Computed values

| Crystal | Case | Method | Remark | Result |
|---|---|---|---|---|
| amorphous In-Ga-O with In:Ga = 1:1 | Ga atom (bonded to 4 O; 3.36 Å from the defect) at interstitial H (charge -1; as H on metal; nearest metals In at 1.7 Å, Ga at 2.7 Å, In at 2.8 Å, Ga at 2.8 Å and Ga at 3.4 Å) | DFT (r2SCAN) | not checked against measurements; a learned potential made the glass; usually not the lowest form at this charge; without the cell's charged background, about 0.2 eV higher per unit of positive charge; with the core hole its sign may differ | initial-state ΔBE(Ga 1s) vs. the Ga mean in the defect-free film -0.03 eV; initial-state Ga 1s core-level binding energy shift relative to the same atom in the defect-free structure -0.02 eV |
| amorphous Ga-Zn-O with Ga:Zn = 1:1 | Ga atom (bonded to 4 O; 3.67 Å from the defect) at interstitial H (charge +1; as a hydroxyl; nearest metals Zn at 2.2 Å, Ga at 2.3 Å, Zn at 2.4 Å, Zn at 2.6 Å and Ga at 2.6 Å) | DFT (r2SCAN) | not checked against measurements; a learned potential made the glass; without the cell's charged background, about 0.2 eV higher per unit of positive charge; with the core hole its sign may differ | initial-state ΔBE(Ga 1s) vs. the Ga mean in the defect-free film 0.38 eV; initial-state Ga 1s core-level binding energy shift relative to the same atom in the defect-free structure 0.02 eV |
| amorphous Ga-Zn oxide (Ga:Zn = 2:1) | Ga atom (bonded to 4 O; 3.12 Å from the defect) at interstitial H (charge -1; as a hydroxyl; nearest metals Ga at 2.4 Å, Ga at 2.6 Å, Ga at 2.9 Å, Zn at 3.0 Å and Ga at 3.1 Å) | DFT (r2SCAN) | not checked against measurements; a learned potential made the glass; metals trap two of the electrons; without the cell's charged background, about 0.2 eV higher per unit of positive charge; with the core hole its sign may differ | initial-state ΔBE(Ga 1s) vs. the Ga mean in the defect-free film -0.20 eV; initial-state Ga 1s core-level binding energy shift relative to the same atom in the defect-free structure -0.52 eV |
| a-InGaZnO (In:Ga:Zn = 1:2:1) | Ga atom (bonded to 4 O; 3.78 Å from the defect) at interstitial H (charge +1; as a hydroxyl; nearest metals Ga at 2.4 Å, Ga at 2.4 Å, Zn at 2.6 Å, Zn at 2.7 Å and In at 2.8 Å) | DFT (r2SCAN) | not checked against measurements; a learned potential made the glass; without the cell's charged background, about 0.2 eV higher per unit of positive charge; with the core hole its sign may differ | initial-state ΔBE(Ga 1s) vs. the Ga mean in the defect-free film 0.14 eV; initial-state Ga 1s core-level binding energy shift relative to the same atom in the defect-free structure 0.06 eV |
| amorphous form of Ga$_2$O$_3$ | Ga atom (bonded to 6 O; 3.48 Å from the defect) at an O vacancy (charge 0; the missing O was bonded to 3 Ga; nearest metals Ga at 1.5 Å, Ga at 1.6 Å, Ga at 2.1 Å, Ga at 3.2 Å and Ga at 3.4 Å) | DFT (r2SCAN) | not checked against measurements; a learned potential made the glass; with the core hole its sign may differ | initial-state ΔBE(Ga 1s) vs. the Ga mean in the defect-free film -0.63 eV; initial-state Ga 1s core-level binding energy shift relative to the same atom in the defect-free structure -0.09 eV |
| amorphous In-Ga-O with In:Ga = 1:5 | Ga atom (neighbours O at 1.85, 1.87, 1.91, 1.97 and 2.09 Å; nearest metal Ga at 2.87 Å), defect-free, melt-quenched sample 3 | DFT (r2SCAN) | not checked against measurements; a learned potential made the glass | initial-state ΔBE(Ga 1s) vs. the Ga mean in the defect-free film -0.10 eV |
| a-InGaZnO (In:Ga:Zn = 1:4:1) | Ga atom (neighbours O at 1.83, 1.84 and 1.89 Å; H at 1.56 Å; nearest metal Ga at 3.12 Å; 1.5 Å from the defect) at an O vacancy holding two H (charge +2; as one H on metal and a hydroxyl; the missing O was bonded to 3 Ga; nearest metals Ga at 1.5 Å, Zn at 2.9 Å, Ga at 3.0 Å, Ga at 3.0 Å and Ga at 3.0 Å) | DFT (r2SCAN) | not checked against measurements; a learned potential made the glass; includes a lasting rearrangement of the glass; without the cell's charged background, about 0.2 eV higher per unit of positive charge; with the core hole its sign may differ | initial-state ΔBE(Ga 1s) vs. the Ga mean in the defect-free film -0.23 eV; initial-state Ga 1s core-level binding energy shift relative to the same atom in the defect-free structure -0.12 eV |
| amorphous Ga-Zn-O with Ga:Zn = 1:2 | Ga atom (bonded to 4 O; 3.43 Å from the defect) at an O vacancy (charge +2; the missing O was bonded to 1 Ga and 2 Zn; nearest metals Zn at 2.3 Å, Zn at 2.6 Å, Ga at 2.9 Å, Zn at 3.1 Å and Zn at 3.1 Å) | DFT (r2SCAN) | not checked against measurements; a learned potential made the glass; without the cell's charged background, about 0.2 eV higher per unit of positive charge; with the core hole its sign may differ | initial-state ΔBE(Ga 1s) vs. the Ga mean in the defect-free film -0.05 eV; initial-state Ga 1s core-level binding energy shift relative to the same atom in the defect-free structure 0.04 eV |
| a-InGaZnO (In:Ga:Zn = 1:3:6) | Ga atom (bonded to 4 O; 4.00 Å from the defect) at an O vacancy with one H 2.5 Å away (charge -1; as H on metal; the missing O was bonded to 1 Ga and 2 Zn; the metals nearest to the vacant site are Zn at 1.3 Å, Ga at 1.7 Å, Ga at 2.8 Å, Zn at 2.9 Å and Zn at 3.4 Å) | DFT (r2SCAN) | not checked against measurements; a learned potential made the glass; metals trap two of the electrons, and in HSE06 such forms are almost never as stable as charge +1; without the cell's charged background, about 0.2 eV higher per unit of positive charge; with the core hole its sign may differ | initial-state ΔBE(Ga 1s) vs. the Ga mean in the defect-free film -0.46 eV; initial-state Ga 1s core-level binding energy shift relative to the same atom in the defect-free structure -0.56 eV |
| amorphous form of InGaZnO$_4$ | Ga atom (bonded to 4 O; 2.47 Å from the defect) at an O vacancy holding two H (charge 0; as one H on metal and a hydroxyl; the missing O was bonded to 3 In; nearest metals In at 2.0 Å, In at 2.2 Å, In at 2.3 Å, Zn at 3.0 Å and In at 3.2 Å) | DFT (r2SCAN) | not checked against measurements; a learned potential made the glass; includes a lasting rearrangement of the glass; with the core hole its sign may differ | initial-state ΔBE(Ga 1s) vs. the Ga mean in the defect-free film 0.02 eV; initial-state Ga 1s core-level binding energy shift relative to the same atom in the defect-free structure 0.15 eV |
| amorphous In-Ga-Zn oxide (In:Ga:Zn = 1:3:2) | Ga atom (bonded to 4 O; 3.68 Å from the defect) at interstitial H (charge -1; as H on metal; nearest metals Zn at 1.7 Å, Zn at 1.7 Å, Ga at 2.6 Å, Ga at 3.0 Å and Zn at 3.6 Å) | DFT (r2SCAN) | not checked against measurements; a learned potential made the glass; usually not the lowest form at this charge; without the cell's charged background, about 0.2 eV higher per unit of positive charge; with the core hole its sign may differ | initial-state ΔBE(Ga 1s) vs. the Ga mean in the defect-free film 0.04 eV; initial-state Ga 1s core-level binding energy shift relative to the same atom in the defect-free structure 0.04 eV |
| a-InGaZnO (In:Ga:Zn = 2:3:1) | Ga atom (bonded to 4 O; 1.68 Å from the defect) at an O vacancy (charge +2; the missing O was bonded to 2 Ga and 1 Zn; nearest metals Ga at 1.7 Å, Ga at 2.3 Å, Zn at 2.5 Å, Ga at 3.4 Å and Zn at 3.7 Å) | DFT (r2SCAN) | not checked against measurements; a learned potential made the glass; includes a lasting rearrangement of the glass; without the cell's charged background, about 0.2 eV higher per unit of positive charge; with the core hole its sign may differ | initial-state ΔBE(Ga 1s) vs. the Ga mean in the defect-free film 0.03 eV; initial-state Ga 1s core-level binding energy shift relative to the same atom in the defect-free structure -0.01 eV |